Relaxed structures from a DFT study of the ligand transfer F* + CH3COCl → Cl* + CH3COF, which hands Cl to a top Ga atom (originally bonded to 3 F and 2 O) on fluorinated β-Ga2O3(010), with 11.6 F per nm²

They can include metastable forms and reference structures, such as a clean host or a free molecule. Learned potentials proposed many of the starting structures, and made any amorphous part.

A slab (C2ClF32Ga48H3O57), relaxed in r2SCAN+rVV10 with the first 48 atoms held:
143
Lattice="11.595 0 0 -2.9132 11.8541 0 0 0 27.5" pbc="T T F"
F 0.421 1.846 6.002
F 6.207 1.847 6.006
F 2.45 10.017 6.001
F 8.243 10.016 6
F 1.438 5.93 6.186
F 7.235 5.929 6.186
F 4.337 5.929 6.371
F 10.134 5.93 6.371
Ga 0.072 5.023 7.224
Ga 5.868 5.022 7.224
Ga 2.802 6.839 7.224
Ga 8.6 6.838 7.224
F 1.545 0.019 7.572
F 7.342 0.02 7.572
Ga 1.18 1.976 7.566
Ga 6.975 1.976 7.567
O 1.456 3.825 7.609
F 4.438 3.794 7.647
O 7.253 3.825 7.608
F 10.237 3.793 7.646
O 1.418 8.035 7.608
O 7.216 8.034 7.609
F -1.565 8.067 7.646
F 4.232 8.066 7.645
Ga 1.692 9.885 7.566
Ga 7.489 9.884 7.566
F 1.327 11.842 7.574
F 7.126 11.844 7.573
O 0.003 5.939 8.832
O 2.871 5.923 8.832
O 5.801 5.938 8.832
O 8.669 5.922 8.832
O 2.711 2.022 8.922
O 8.508 2.022 8.923
Ga 2.882 4.02 8.894
Ga 8.68 4.019 8.893
Ga -0.009 7.841 8.893
Ga 5.79 7.84 8.894
O 0.161 9.838 8.921
O 5.959 9.839 8.92
Ga 4.268 1.071 9.055
Ga 10.066 1.071 9.054
O 0.104 1.823 9.086
O 5.9 1.823 9.087
O 2.77 10.037 9.085
O 8.567 10.038 9.085
Ga -1.396 10.79 9.053
Ga 4.402 10.79 9.053
Ga -0.033 4.848 10.32
Ga 5.757 4.857 10.336
Ga 2.907 7.014 10.317
Ga 8.706 7.011 10.32
O 4.153 3.976 10.384
O 9.953 3.973 10.375
O -1.288 7.896 10.377
O 4.516 7.888 10.375
O 1.538 3.849 10.468
O 7.335 3.853 10.472
O 1.332 8.013 10.47
O 7.133 8.011 10.471
O 4.267 0.058 10.587
O 10.061 0.061 10.589
Ga 1.343 1.862 10.561
Ga 7.139 1.859 10.559
Ga 1.531 10.002 10.558
Ga 7.332 10.004 10.564
O -1.39 11.801 10.585
O 4.407 11.799 10.587
Ga 2.984 4.079 11.917
Ga 8.775 4.082 11.888
O 0.053 5.874 11.86
O 5.861 5.862 11.89
O 2.801 5.996 11.856
O 8.609 5.997 11.865
Ga -0.12 7.784 11.894
Ga 5.692 7.776 11.89
O 2.794 2.078 11.977
O 8.587 2.086 11.984
O 0.082 9.774 11.984
O 5.886 9.775 11.985
Ga 4.365 1.086 12.126
Ga 10.163 1.084 12.13
O 0.171 1.963 12.077
O 5.97 1.965 12.076
O 2.704 9.894 12.075
O 8.508 9.898 12.082
Ga -1.486 10.785 12.128
Ga 4.311 10.771 12.124
O 4.178 4.136 13.409
O 10.003 4.114 13.369
Ga 0.054 4.834 13.377
Ga 5.818 4.847 13.44
Ga 2.825 7 13.382
Ga 8.616 7.004 13.398
O -1.34 7.747 13.401
O 4.449 7.767 13.359
O 1.613 3.906 13.494
O 7.398 3.918 13.547
O 1.27 7.956 13.533
O 7.066 7.965 13.531
O 1.462 0.025 13.615
O 7.269 0.004 13.615
Ga 1.465 1.93 13.556
Ga 7.253 1.91 13.552
Ga 7.228 9.945 13.561
Ga 1.428 9.953 13.552
O 1.422 11.848 13.616
O 7.214 11.843 13.621
F -0.114 2.142 14.795
O 2.898 2.108 14.841
F 5.724 2.111 14.792
O 8.678 2.106 14.84
F 2.985 9.723 14.809
F 8.79 9.725 14.832
O -0.011 9.76 14.834
Ga 8.915 3.961 14.878
F 0.084 5.919 14.851
F 8.607 5.942 14.891
F 2.812 5.963 14.887
F 5.934 5.991 14.879
Ga -0.21 7.899 14.881
Ga 5.515 7.908 14.88
O 5.805 9.749 14.867
Ga 3.097 3.969 14.995
Ga 4.276 0.922 15.216
Ga 10.064 0.916 15.22
Ga -1.375 10.972 15.219
Ga 4.417 10.954 15.224
F 0.005 0.018 16.087
F 2.888 11.851 16.09
F 2.908 0.005 16.269
F 8.7 0.007 16.268
F 4.346 4.09 16.254
O 1.597 4.024 16.387
F 4.71 7.754 16.434
F 9.596 4.116 16.481
F -0.532 7.698 16.592
H 3.072 6.044 17.234
C 1.458 4.664 17.413
H 1.453 6.728 17.567
C 2.151 5.911 17.796
Cl 0.288 4.09 18.553
H 2.327 5.934 18.869

A slab (C2ClF32Ga48H3O57), relaxed in r2SCAN+rVV10 with the first 48 atoms held:
143
Lattice="11.595 0 0 -2.9132 11.8541 0 0 0 27.5" pbc="T T F"
F 0.421 1.846 6.002
F 6.207 1.847 6.006
F 2.45 10.017 6.001
F 8.243 10.016 6
F 1.438 5.93 6.186
F 7.235 5.929 6.186
F 4.337 5.929 6.371
F 10.134 5.93 6.371
Ga 0.072 5.023 7.224
Ga 5.868 5.022 7.224
Ga 2.802 6.839 7.224
Ga 8.6 6.838 7.224
F 1.545 0.019 7.572
F 7.342 0.02 7.572
Ga 1.18 1.976 7.566
Ga 6.975 1.976 7.567
O 1.456 3.825 7.609
F 4.438 3.794 7.647
O 7.253 3.825 7.608
F 10.237 3.793 7.646
O 1.418 8.035 7.608
O 7.216 8.034 7.609
F -1.565 8.067 7.646
F 4.232 8.066 7.645
Ga 1.692 9.885 7.566
Ga 7.489 9.884 7.566
F 1.327 11.842 7.574
F 7.126 11.844 7.573
O 0.003 5.939 8.832
O 2.871 5.923 8.832
O 5.801 5.938 8.832
O 8.669 5.922 8.832
O 2.711 2.022 8.922
O 8.508 2.022 8.923
Ga 2.882 4.02 8.894
Ga 8.68 4.019 8.893
Ga -0.009 7.841 8.893
Ga 5.79 7.84 8.894
O 0.161 9.838 8.921
O 5.959 9.839 8.92
Ga 4.268 1.071 9.055
Ga 10.066 1.071 9.054
O 0.104 1.823 9.086
O 5.9 1.823 9.087
O 2.77 10.037 9.085
O 8.567 10.038 9.085
Ga -1.396 10.79 9.053
Ga 4.402 10.79 9.053
Ga -0.033 4.847 10.317
Ga 5.763 4.849 10.32
Ga 2.906 7.012 10.321
Ga 8.711 7.004 10.335
O 4.161 3.966 10.376
O 9.953 3.973 10.374
O -1.279 7.885 10.384
O 4.515 7.888 10.375
O 1.541 3.848 10.471
O 7.335 3.849 10.471
O 1.335 8.012 10.467
O 7.134 8.008 10.471
O 4.264 0.059 10.587
O 10.061 0.06 10.587
Ga 1.343 1.859 10.559
Ga 7.137 1.856 10.564
Ga 1.531 9.998 10.562
Ga 7.33 10.001 10.558
O -1.394 11.801 10.587
O 4.406 11.798 10.589
Ga 2.994 4.077 11.894
Ga 8.775 4.084 11.889
O 0.072 5.865 11.856
O 5.861 5.865 11.865
O 2.82 5.987 11.862
O 8.609 5.998 11.89
Ga -0.11 7.783 11.917
Ga 5.691 7.778 11.89
O 2.791 2.086 11.984
O 8.582 2.085 11.984
O 0.08 9.782 11.98
O 5.88 9.773 11.983
Ga 4.359 1.075 12.13
Ga 10.158 1.09 12.123
O 0.17 1.966 12.076
O 5.961 1.961 12.082
O 2.703 9.897 12.079
O 8.498 9.896 12.075
Ga -1.492 10.775 12.126
Ga 4.305 10.776 12.13
O 4.217 4.111 13.394
O 10.02 4.089 13.356
Ga 0.049 4.855 13.378
Ga 5.854 4.857 13.397
Ga 2.818 7.023 13.382
Ga 8.649 7.014 13.437
O -1.308 7.73 13.407
O 4.464 7.743 13.375
O 1.606 3.904 13.536
O 7.404 3.895 13.53
O 7.07 7.944 13.545
O 1.258 7.952 13.497
Ga 7.214 9.952 13.549
O 1.453 0.013 13.617
O 7.253 0.016 13.621
O 10.113 0.003 13.614
Ga 1.447 1.909 13.554
Ga 7.24 1.915 13.561
Ga 1.41 9.93 13.56
O 1.412 11.835 13.618
F -0.113 2.138 14.811
O 2.882 2.101 14.837
F 5.679 2.134 14.83
F 2.987 9.715 14.8
O -0.019 9.752 14.849
O 5.789 9.755 14.835
F 8.745 9.755 14.786
O 8.663 2.11 14.867
Ga 3.101 3.959 14.885
Ga 8.954 3.951 14.876
F 0.036 5.894 14.884
F 2.779 5.933 14.854
F 5.865 5.919 14.889
F 8.538 5.869 14.878
Ga 5.558 7.898 14.88
Ga -0.235 7.892 14.994
Ga 4.248 0.891 15.221
Ga 10.051 0.906 15.224
Ga -1.401 10.939 15.216
Ga 4.405 10.944 15.219
F 11.581 0.009 16.09
F 2.868 11.841 16.087
F -1.508 7.81 16.239
F 2.878 0.002 16.272
F 5.77 11.852 16.269
F 9.762 4.104 16.43
O 1.254 7.773 16.386
F 4.914 7.749 16.498
F 3.525 4.157 16.569
H 0.132 5.432 17.113
C 1.308 7.162 17.441
C 0.353 6.137 17.914
H -0.595 6.65 18.11
Cl 2.598 7.557 18.518
H 0.709 5.631 18.804

A slab (C2ClF32Ga48H3O57), relaxed in r2SCAN+rVV10 with the first 48 atoms held:
143
Lattice="11.595 0 0 -2.9132 11.8541 0 0 0 27.5" pbc="T T F"
F 0.421 1.846 6.002
F 6.207 1.847 6.006
F 2.45 10.017 6.001
F 8.243 10.016 6
F 1.438 5.93 6.186
F 7.235 5.929 6.186
F 4.337 5.929 6.371
F 10.134 5.93 6.371
Ga 0.072 5.023 7.224
Ga 5.868 5.022 7.224
Ga 2.802 6.839 7.224
Ga 8.6 6.838 7.224
F 1.545 0.019 7.572
F 7.342 0.02 7.572
Ga 1.18 1.976 7.566
Ga 6.975 1.976 7.567
O 1.456 3.825 7.609
F 4.438 3.794 7.647
O 7.253 3.825 7.608
F 10.237 3.793 7.646
O 1.418 8.035 7.608
O 7.216 8.034 7.609
F -1.565 8.067 7.646
F 4.232 8.066 7.645
Ga 1.692 9.885 7.566
Ga 7.489 9.884 7.566
F 1.327 11.842 7.574
F 7.126 11.844 7.573
O 0.003 5.939 8.832
O 2.871 5.923 8.832
O 5.801 5.938 8.832
O 8.669 5.922 8.832
O 2.711 2.022 8.922
O 8.508 2.022 8.923
Ga 2.882 4.02 8.894
Ga 8.68 4.019 8.893
Ga -0.009 7.841 8.893
Ga 5.79 7.84 8.894
O 0.161 9.838 8.921
O 5.959 9.839 8.92
Ga 4.268 1.071 9.055
Ga 10.066 1.071 9.054
O 0.104 1.823 9.086
O 5.9 1.823 9.087
O 2.77 10.037 9.085
O 8.567 10.038 9.085
Ga -1.396 10.79 9.053
Ga 4.402 10.79 9.053
Ga -0.034 4.849 10.319
Ga 5.764 4.841 10.312
Ga 2.905 7.017 10.316
Ga 8.713 7.011 10.32
O 4.158 3.966 10.37
O 9.958 3.967 10.374
O -1.281 7.897 10.374
O 4.513 7.894 10.374
O 1.54 3.847 10.469
O 7.333 3.84 10.472
O 1.34 8.026 10.471
O 7.135 8.006 10.465
O 4.267 0.083 10.618
O 10.066 0.056 10.585
Ga 1.344 1.857 10.565
Ga 7.129 1.851 10.567
Ga 1.528 10.024 10.57
Ga 7.33 9.999 10.556
O -1.395 11.803 10.583
O 4.413 11.797 10.584
Ga 2.985 4.076 11.882
Ga 8.786 4.065 11.889
O 0.06 5.882 11.852
O 5.866 5.862 11.851
O 2.812 5.994 11.855
O 8.609 5.977 11.854
Ga -0.1 7.805 11.892
Ga 5.691 7.774 11.885
O 2.792 2.082 12.003
O 8.593 2.082 11.979
O 0.087 9.799 11.989
O 5.882 9.763 11.978
Ga 10.165 1.079 12.124
O 5.97 1.943 12.098
O 0.17 1.97 12.082
O 2.687 9.936 12.097
O 8.505 9.883 12.069
Ga -1.493 10.781 12.121
Ga 4.314 10.773 12.123
Ga 4.359 1.065 12.211
O 4.218 4.11 13.363
O 10.018 4.121 13.385
Ga 5.856 4.842 13.373
Ga 0.052 4.879 13.383
Ga 2.808 7.031 13.373
Ga 8.621 6.991 13.381
O -1.349 7.746 13.357
O 4.467 7.718 13.374
O 1.604 3.927 13.51
O 7.414 3.899 13.527
O 7.061 7.932 13.515
O 1.245 7.957 13.51
Ga 7.228 9.936 13.544
O 1.451 0.011 13.611
Ga 1.451 1.914 13.568
Ga 7.254 1.881 13.562
Ga 1.435 9.995 13.607
O 4.389 11.841 13.614
O 7.228 11.835 13.605
O 4.332 0.052 13.771
F 5.736 2.136 14.828
O 8.691 2.096 14.831
F -0.112 2.153 14.818
Ga 3.1 3.993 14.85
F 3.006 9.648 14.759
O -0.006 9.738 14.841
O 5.826 9.719 14.847
F 8.774 9.693 14.799
O 2.835 2.157 14.884
Ga 8.912 3.952 14.873
F 0.069 5.93 14.886
F 2.738 5.948 14.851
F 5.913 5.9 14.87
F 8.593 5.929 14.87
Ga -0.272 7.899 14.874
Ga 5.562 7.872 14.876
Ga 10.072 0.892 15.214
Ga -1.409 10.927 15.206
Ga 4.461 10.91 15.221
Ga 4.237 1.004 15.438
F 3.079 11.729 16.108
F 8.654 11.842 16.066
F -0.168 11.817 16.275
F 5.864 11.834 16.265
F 3.89 4.305 16.396
F -1.021 7.743 16.446
H 6.35 3.412 16.497
F 4.961 7.683 16.505
F 9.316 4.11 16.57
C 6.422 3.848 17.486
H 6.577 4.928 17.454
Cl 4.467 1.658 17.679
H 7.246 3.373 18.026
C 5.198 3.6 18.241
O 4.587 4.005 19.121

A slab (C2ClF32Ga48H3O57), relaxed in r2SCAN+rVV10 with the first 48 atoms held:
143
Lattice="11.595 0 0 -2.9132 11.8541 0 0 0 27.5" pbc="T T F"
F 0.421 1.846 6.002
F 6.207 1.847 6.006
F 2.45 10.017 6.001
F 8.243 10.016 6
F 1.438 5.93 6.186
F 7.235 5.929 6.186
F 4.337 5.929 6.371
F 10.134 5.93 6.371
Ga 0.072 5.023 7.224
Ga 5.868 5.022 7.224
Ga 2.802 6.839 7.224
Ga 8.6 6.838 7.224
F 1.545 0.019 7.572
F 7.342 0.02 7.572
Ga 1.18 1.976 7.566
Ga 6.975 1.976 7.567
O 1.456 3.825 7.609
F 4.438 3.794 7.647
O 7.253 3.825 7.608
F 10.237 3.793 7.646
O 1.418 8.035 7.608
O 7.216 8.034 7.609
F -1.565 8.067 7.646
F 4.232 8.066 7.645
Ga 1.692 9.885 7.566
Ga 7.489 9.884 7.566
F 1.327 11.842 7.574
F 7.126 11.844 7.573
O 0.003 5.939 8.832
O 2.871 5.923 8.832
O 5.801 5.938 8.832
O 8.669 5.922 8.832
O 2.711 2.022 8.922
O 8.508 2.022 8.923
Ga 2.882 4.02 8.894
Ga 8.68 4.019 8.893
Ga -0.009 7.841 8.893
Ga 5.79 7.84 8.894
O 0.161 9.838 8.921
O 5.959 9.839 8.92
Ga 4.268 1.071 9.055
Ga 10.066 1.071 9.054
O 0.104 1.823 9.086
O 5.9 1.823 9.087
O 2.77 10.037 9.085
O 8.567 10.038 9.085
Ga -1.396 10.79 9.053
Ga 4.402 10.79 9.053
Ga -0.033 4.849 10.322
Ga 5.761 4.843 10.318
Ga 2.906 7.019 10.309
Ga 8.712 7.009 10.32
O 4.155 3.968 10.384
O 9.957 3.967 10.376
O -1.282 7.895 10.373
O 4.515 7.893 10.371
O 1.541 3.849 10.475
O 7.333 3.841 10.472
O 1.337 8.022 10.467
O 7.135 8.004 10.465
O 4.266 0.081 10.613
O 10.065 0.059 10.586
Ga 1.343 1.864 10.565
Ga 7.129 1.854 10.565
Ga 1.525 10.02 10.565
Ga 7.328 10.001 10.555
O -1.395 11.808 10.581
O 4.41 11.799 10.584
O 2.81 5.995 11.846
Ga 2.986 4.082 11.908
Ga 8.783 4.068 11.892
O 0.055 5.877 11.858
O 5.855 5.854 11.866
O 8.602 5.977 11.854
Ga -0.106 7.802 11.892
Ga 5.697 7.772 11.882
O 2.792 2.089 12.005
O 8.589 2.084 11.981
O 0.082 9.801 11.979
O 5.886 9.768 11.973
Ga 10.164 1.082 12.124
O 0.169 1.972 12.084
O 5.965 1.95 12.095
O 2.69 9.924 12.084
O 8.507 9.885 12.065
Ga -1.494 10.786 12.119
Ga 4.313 10.768 12.119
Ga 4.357 1.069 12.195
Ga 2.807 7.059 13.342
O 4.188 4.133 13.43
O 10.003 4.122 13.396
Ga 5.836 4.845 13.398
Ga 0.04 4.879 13.393
Ga 8.615 6.99 13.383
O -1.357 7.749 13.356
O 4.465 7.745 13.353
O 1.591 3.925 13.535
O 7.396 3.899 13.538
O 7.056 7.932 13.511
O 1.232 7.966 13.49
Ga 7.232 9.934 13.54
O 1.453 0.014 13.61
Ga 1.451 1.918 13.568
Ga 7.249 1.88 13.557
Ga 1.428 9.981 13.587
O 4.384 11.837 13.612
O 7.228 11.835 13.603
O 4.339 0.034 13.74
F 2.999 9.656 14.749
F -0.114 2.15 14.824
F 5.725 2.114 14.826
O 8.683 2.089 14.829
F 2.719 6 14.81
O -0.008 9.74 14.834
O 5.838 9.721 14.849
F 8.775 9.694 14.793
O 2.851 2.147 14.866
Ga 3.048 4.008 14.925
Ga 8.885 3.954 14.882
F 0.055 5.94 14.89
F 5.898 5.92 14.89
F 8.587 5.932 14.873
Ga -0.28 7.901 14.873
Ga 5.54 7.878 14.872
Ga 10.073 0.892 15.211
Ga -1.406 10.927 15.205
Ga 4.464 10.897 15.214
Ga 4.226 0.976 15.383
F 3.102 11.721 16.129
F 8.663 11.837 16.066
F -0.14 11.818 16.259
F 5.865 11.839 16.268
F -1.026 7.767 16.448
F 4.832 7.744 16.462
F 9.26 4.089 16.585
H 7.061 2.09 16.812
Cl 3.524 4.432 16.973
O 4.462 1.527 17.267
H 6.457 3.674 17.341
C 6.609 2.629 17.638
C 5.282 2.087 17.964
H 7.25 2.63 18.516
F 4.933 2.264 19.221

A slab (C2ClF32Ga48H3O57), relaxed in r2SCAN+rVV10 with the first 48 atoms held:
143
Lattice="11.595 0 0 -2.9132 11.8541 0 0 0 27.5" pbc="T T F"
F 0.421 1.846 6.002
F 6.207 1.847 6.006
F 2.45 10.017 6.001
F 8.243 10.016 6
F 1.438 5.93 6.186
F 7.235 5.929 6.186
F 4.337 5.929 6.371
F 10.134 5.93 6.371
Ga 0.072 5.023 7.224
Ga 5.868 5.022 7.224
Ga 2.802 6.839 7.224
Ga 8.6 6.838 7.224
F 1.545 0.019 7.572
F 7.342 0.02 7.572
Ga 1.18 1.976 7.566
Ga 6.975 1.976 7.567
O 1.456 3.825 7.609
F 4.438 3.794 7.647
O 7.253 3.825 7.608
F 10.237 3.793 7.646
O 1.418 8.035 7.608
O 7.216 8.034 7.609
F -1.565 8.067 7.646
F 4.232 8.066 7.645
Ga 1.692 9.885 7.566
Ga 7.489 9.884 7.566
F 1.327 11.842 7.574
F 7.126 11.844 7.573
O 0.003 5.939 8.832
O 2.871 5.923 8.832
O 5.801 5.938 8.832
O 8.669 5.922 8.832
O 2.711 2.022 8.922
O 8.508 2.022 8.923
Ga 2.882 4.02 8.894
Ga 8.68 4.019 8.893
Ga -0.009 7.841 8.893
Ga 5.79 7.84 8.894
O 0.161 9.838 8.921
O 5.959 9.839 8.92
Ga 4.268 1.071 9.055
Ga 10.066 1.071 9.054
O 0.104 1.823 9.086
O 5.9 1.823 9.087
O 2.77 10.037 9.085
O 8.567 10.038 9.085
Ga -1.396 10.79 9.053
Ga 4.402 10.79 9.053
Ga -0.03 4.845 10.315
Ga 5.757 4.856 10.335
Ga 2.906 7.006 10.327
Ga 8.707 7.012 10.32
O 4.151 3.98 10.392
O 9.955 3.97 10.369
O -1.288 7.901 10.372
O 4.515 7.883 10.378
O 1.54 3.85 10.468
O 7.335 3.853 10.468
O 1.335 8.014 10.471
O 7.132 8.008 10.472
O 4.269 0.059 10.589
O 10.061 0.059 10.587
Ga 1.35 1.864 10.557
Ga 7.139 1.857 10.555
Ga 1.534 10.003 10.562
Ga 7.331 10.001 10.562
O -1.388 11.801 10.585
O 4.408 11.798 10.587
O 0.053 5.882 11.848
Ga 2.99 4.079 11.935
Ga 8.776 4.081 11.878
O 5.857 5.858 11.891
O 2.805 5.995 11.873
O 8.608 5.994 11.865
Ga -0.117 7.79 11.889
Ga 5.687 7.773 11.895
O 2.8 2.08 11.977
O 8.59 2.084 11.98
O 0.087 9.778 11.988
O 5.886 9.77 11.983
Ga 4.369 1.08 12.133
Ga 10.167 1.084 12.124
O 0.174 1.962 12.07
O 5.97 1.968 12.069
O 2.705 9.901 12.082
O 8.505 9.902 12.079
Ga -1.485 10.782 12.126
Ga 4.315 10.771 12.125
O 10.021 4.103 13.343
Ga 0.063 4.845 13.362
Ga 5.824 4.839 13.435
Ga 2.825 6.995 13.409
Ga 8.617 6.997 13.4
O -1.354 7.77 13.377
O 4.453 7.76 13.374
Ga 1.461 1.927 13.543
Ga 7.26 1.909 13.541
O 1.617 3.913 13.488
O 7.411 3.916 13.536
O 4.178 4.133 13.451
O 1.27 7.958 13.542
O 7.071 7.962 13.538
O 1.458 0.021 13.613
O 4.332 -0.001 13.632
O 7.273 0.007 13.612
Ga 7.232 9.948 13.559
Ga 1.432 9.956 13.563
O 7.216 11.849 13.617
F -0.116 2.147 14.789
O 2.87 2.105 14.834
F 5.728 2.104 14.754
F 0.05 5.953 14.819
F 2.99 9.727 14.819
F 8.792 9.734 14.828
O 8.676 2.11 14.85
Ga 8.949 3.952 14.855
F 8.625 5.912 14.892
F 2.836 5.951 14.912
F 5.949 5.981 14.873
Ga -0.245 7.912 14.874
Ga 5.534 7.913 14.886
O -0.001 9.762 14.85
O 5.806 9.76 14.853
Ga 3.079 3.961 15.034
Ga 4.272 0.942 15.233
Ga 10.064 0.913 15.219
Ga -1.371 10.976 15.221
Ga 4.418 10.959 15.224
F 0.002 0.022 16.086
F 5.807 0.013 16.09
F 2.901 0.015 16.276
F 8.702 0.01 16.271
O 1.442 4.249 16.29
F 9.778 4.069 16.408
F -0.793 7.703 16.527
F 4.812 7.766 16.471
Cl 4.432 3.928 16.76
C 0.816 3.916 17.262
F 0.701 2.621 17.541
H -0.103 5.741 17.755
C 0.196 4.817 18.248
H -0.645 4.338 18.738
H 0.965 5.045 18.994
